We ran MACE-MPA-0 (machine-learned potential) on Ti2NbCN2 [P-3m1, No. 164] (-4.5% biaxial strain in the (0001) plane, other dimensions held) and found that its E_strain is 103.6 meV per atom and its mean biaxial stress (tension positive) is -41.52 GPa.
When TlIn3SbBi3 [Amm2, No. 38] (+3% biaxial strain in the (001) plane) is calculated with r²SCAN (remark: doubtful), the E_strain is 7.021 meV per atom.
We ran WC on a sheet of WSSe (+1.5% biaxial strain in its plane) and found that its E_strain is 6.809 meV per atom and its mean normal membrane stress (tension positive) is 2.343 N/m.
When WMoSe4 [C2/m] (-1.5% uniaxial strain along [010]) is calculated with CHGNet 0.3.0+D3(BJ) (machine-learned potential), the E_strain is 1.617 meV per atom and the uniaxial normal stress (compression negative) is -1.762 GPa.
We ran PET-MAD-S 1.6 (machine-learned potential) on W3MoO12 [Pmm2, No. 25] (-0.8% biaxial strain in the (001) plane) and found that its E_strain is 2.067 meV per atom and its mean biaxial stress (tension positive) is -2.956 GPa.
When Ga2Al2Sb3P [P3m1, No. 156] (-3% biaxial strain in the (0001) plane) is calculated with HSE (remark: doubtful: it includes the strain energy of another functional's geometry), the E_strain is 29.00 meV per atom.
When C36 TiCo2 [P63/mmc] (-1% uniaxial strain along [0001]) is calculated with SevenNet-l3i5 (machine-learned potential), the E_strain is 0.769 meV per atom and the uniaxial normal stress (compression negative) is -1.991 GPa.
We ran PBE+D3(BJ) on Bi2Sb2Se3STe2 [Pm, No. 6] (+0.75% shear strain between [100] and [010]) and found that its E_strain is 0.141 meV per atom and its σ_shear is 0.212 GPa.
We ran rigid-ion Morse (force field) on Ba3ZrTi2O9 [P4mm] (+2.4% uniaxial strain along [100], other dimensions held) (remark: doubtful) and found that its E_strain is 6.325 meV per atom and its uniaxial normal stress (compression negative) is 5.955 GPa.
When RbCl [Pm-3m, No. 221] (+1% biaxial strain in the (110) plane, other dimensions held) is calculated with GGA-PBEsol, the E_strain is 0.641 meV per atom and the mean biaxial stress (tension positive) is 0.449 GPa.
When chalcopyrite CuInSe2 [I-42d] (+2.4% uniaxial strain along [110]) is calculated with PBE+D4, the E_strain is 2.541 meV per atom and the uniaxial normal stress (compression negative) is 1.398 GPa.
We ran PBE+D3(BJ) on Hf3Te4 [R-3m, No. 166] (-0.75% biaxial strain in the (0001) plane) (remark: doubtful) and found that its E_strain is 0.947 meV per atom.
We ran rigid-ion Morse (force field) on MgZn3O4 [Cm, No. 8] (+3% biaxial strain in the (001) plane) and found that its E_strain is 10.07 meV per atom and its mean biaxial stress (tension positive) is 4.490 GPa.
When a sheet of PbCdBr4 (-0.5% biaxial strain in its plane) is calculated with PET-OMAD-S+D3(BJ) (machine-learned potential), the E_strain is 0.203 meV per atom and the mean normal membrane stress (tension positive) is -0.134 N/m.
When MgZnO2 [Cm, No. 8] (-0.75% uniaxial strain along [100]) is calculated with PET-OMAD-S (machine-learned potential), the E_strain is 0.232 meV per atom and the uniaxial normal stress (compression negative) is -0.825 GPa.
When zincochromite (ZnCr2O4) (-1.2% biaxial strain in the (001) plane) is calculated with MACE-MPA-0 (machine-learned potential) (remark: not the ground state), the E_strain is 2.069 meV per atom and the mean biaxial stress (tension positive) is -2.550 GPa.